{"formula": "AuLi4", "sg": "I4/m, no. 87", "xc": "DFT (PBEsol)", "remark": "without LO-TO splitting", "maximum zone-center phonon frequency (no LO-TO splitting) [cm-1]": 414}
{"formula": "TiTaFeNi", "sg": "F-43m, no. 216", "xc": "MACE-MPA-0 (machine-learned potential)", "remark": "without LO-TO splitting", "maximum zone-center phonon frequency (no LO-TO splitting) [cm-1]": 216}
{"formula": "NaBa2O6Br", "sg": "Fm-3m, no. 225", "xc": "MACE-MPA-0 (machine-learned potential)", "remark": "without LO-TO splitting", "maximum zone-center phonon frequency (no LO-TO splitting) [cm-1]": 595}
{"formula": "Sc2SnSb", "sg": "Cmcm", "xc": "HSE06 hybrid DFT", "remark": "without LO-TO splitting", "maximum zone-center phonon frequency (no LO-TO splitting) [cm-1]": 242}